First-principles data

compound; symmetry; case; theory; remark; result
ReRu2Ir; Cmcm; (010) surface; r2SCAN; -; work function φ 4.68 eV
Nd2Ir2O7; Imm2; no spin; r2SCAN; -; "density 9.33 g cm⁻³; density of states at the Fermi level 0.394 per eV per atom"
SrCu₇Mn₄GaGe₃Se₁₆; P1; -; HSE06; -; "maximum local moment m_max 4.42 μB; saturation magnetic polarisation Js 0.00 T"
Tm₃AsSe₂; Immm; (103) facet; r2SCAN; -; r2SCAN molecular adsorption energy of CO -0.88 eV
TlSr₂La₄Hf₁₀Se₆S₂₀; C2/m; -; r2SCAN; -; formation energy -1.96 eV/atom
GdAg₂₄Rh₇F₄₈; P1̄; -; r2SCAN; -; B0 58 GPa
Ra₈SnO₆; I4/mmm; -; HSE06; -; computed band gap Eg 0.50 eV
oxyapatite (Ca₁₀O(PO₄)₆); -; -; r2SCAN; -; magnetic moment per atom 0.00 Bohr magnetons per atom
Ac₃AsSe₃; R3c; -; HSE06; -; "computed smallest direct band-gap energy Eg,dir 1.78 eV; computed electronic band gap Eg with SOC included 1.64 eV"
KIr₄GaAl₂Ge; P4/nmm; -; r2SCAN+rVV10; -; B0 60 GPa
Ta₂W₂Co₂PbSn; Cmcm; -; r2SCAN; -; formation energy -0.01 eV/atom
CaTe₂O₇; P2₁2₁2₁; -; HSE06; -; computed smallest direct band-gap energy Eg,dir 3.62 eV
CsAuTe; R-3; (01-12) surface; r2SCAN+rVV10; -; E_surf 0.21 J m⁻²
RbLiSn₂; C2/c; -; r2SCAN+rVV10; -; magnetic moment per atom 0.00 Bohr magnetons per atom
La2HfN3; P-3m1; (10-12) surface; r2SCAN; on (10−12), with the saddle 0.41 eV below the gas; r2SCAN E_act for surface dissociation of NH₃ (gas-phase initial state) 0.00 eV
Ir₄Al₃Si; Im3̄m; -; r2SCAN; -; formation energy -0.82 eV/atom